{"formula": "alpha-Bi2SeO5", "sg": "Aem2", "case": "+4.5% biaxial strain in the (010) plane, other dimensions held", "xc": "r2SCAN+D3(BJ)", "strain energy [meV per atom]": 19.49, "mean in-plane stress σ_∥ (positive = tensile) [GPa]": 3.709}
{"formula": "BaGe3Te4", "sg": "Pm", "case": "(100)-plane biaxial strain: +1.5%", "xc": "PET-OMat-S (machine-learned potential)", "strain energy [meV per atom]": 2.281, "mean in-plane stress σ_∥ (positive = tensile) [GPa]": 0.750}